{"formula": "Li3Pt2In3 intermetallic", "sg": "R3m", "xc": "DFT (r2SCAN)", "width of hyperbolic range [eV]": 0.00, "mean interband ε2 from 800 to 2500 nm": 31}
{"formula": "La2Pt3Ga6 intermetallic", "sg": "P-62m", "xc": "DFT (r2SCAN)", "width of hyperbolic range [eV]": 0.00, "mean interband ε2 from 800 to 2500 nm": 50}
{"formula": "LaAu4Cd2 intermetallic", "sg": "I4/mmm", "xc": "DFT (r2SCAN)", "width of hyperbolic range [eV]": 0.00, "mean interband ε2 from 800 to 2500 nm": 32}
{"formula": "Pt2ZnGa intermetallic", "sg": "P4/mmm", "xc": "DFT (r2SCAN)", "width of hyperbolic range [eV]": 0.00, "mean interband ε2 from 800 to 2500 nm": 11}
{"formula": "Mg8Pt2Ag intermetallic", "sg": "C2/m", "xc": "DFT (r2SCAN)", "width of hyperbolic range [eV]": 0.00, "mean interband ε2 from 800 to 2500 nm": 50}
{"formula": "Sr2Pd3Ga4Ge (strontium palladium gallium germanide)", "sg": "P-4m2", "xc": "DFT (r2SCAN)", "width of hyperbolic range [eV]": 0.00, "mean interband ε2 from 800 to 2500 nm": 41}
{"formula": "Pd8Cu intermetallic", "sg": "I4/mmm", "xc": "DFT (r2SCAN)", "width of hyperbolic range [eV]": 0.00, "mean interband ε2 from 800 to 2500 nm": 46}
{"formula": "YAu2Zn6 intermetallic", "sg": "P4/mmm", "xc": "DFT (r2SCAN)", "width of hyperbolic range [eV]": 0.00, "mean interband ε2 from 800 to 2500 nm": 33}
{"formula": "HfZrPdAg intermetallic", "sg": "P4mm", "xc": "DFT (r2SCAN)", "width of hyperbolic range [eV]": 0.00, "mean interband ε2 from 800 to 2500 nm": 28}
{"formula": "Ba2Ag3In4Ga intermetallic", "sg": "P-4m2", "xc": "DFT (r2SCAN)", "width of hyperbolic range [eV]": 0.00, "mean interband ε2 from 800 to 2500 nm": 34}
{"formula": "Pt2Cu3Ga intermetallic", "sg": "Pmm2", "xc": "DFT (r2SCAN)", "width of hyperbolic range [eV]": 0.00, "mean interband ε2 from 800 to 2500 nm": 30}
{"formula": "SrSc2Pd9 intermetallic", "sg": "R-3m", "xc": "DFT (r2SCAN)", "width of hyperbolic range [eV]": 0.00, "mean interband ε2 from 800 to 2500 nm": 42}